{"formula": "IrPS", "sg": "P213", "xc": "r2SCAN+rVV10", "heat of formation [eV atom⁻¹]": -0.89}
{"formula": "TaNF", "sg": "Pmmn, orthorhombic", "xc": "r²SCAN", "heat of formation [eV atom⁻¹]": -2.00}
{"formula": "Sr2Re6S11", "sg": "R-3c, rhombohedral", "xc": "r²SCAN", "heat of formation [eV atom⁻¹]": -1.02}
{"formula": "Ag9FeO10", "sg": "C2/m", "xc": "r2SCAN+U", "heat of formation [eV atom⁻¹]": -0.37}
{"formula": "MgSe", "sg": "P42/mnm, tetragonal", "experimental value": "MgSe (phase not stated): formation enthalpy = -272.9 kJ/mol", "xc": "r2SCAN+rVV10", "heat of formation [eV atom⁻¹]": -1.42}
{"formula": "Na2CoVO4", "sg": "Pc, monoclinic", "xc": "r²SCAN", "heat of formation [eV atom⁻¹]": -2.00}
{"formula": "RbSbSe3", "sg": "C2/m, monoclinic", "xc": "optB86b-vdW", "heat of formation [eV atom⁻¹]": -0.45}
{"formula": "Rb5I3BrCl", "sg": "R3m, rhombohedral", "xc": "r2SCAN+rVV10", "heat of formation [eV atom⁻¹]": -1.86}
{"formula": "GdOI2", "sg": "C2/m", "xc": "r2SCAN+rVV10", "heat of formation [eV atom⁻¹]": -2.20}
{"formula": "Na3YbF6", "sg": "P-31c, trigonal", "xc": "r²SCAN", "heat of formation [eV atom⁻¹]": -3.39}
{"formula": "Zn(OH)2·H2O", "sg": "P21, monoclinic", "xc": "r2SCAN+rVV10", "heat of formation [eV atom⁻¹]": -1.19}
{"formula": "CoFeO2(OH)2", "sg": "P21/c, monoclinic", "xc": "r²SCAN", "heat of formation [eV atom⁻¹]": -1.31}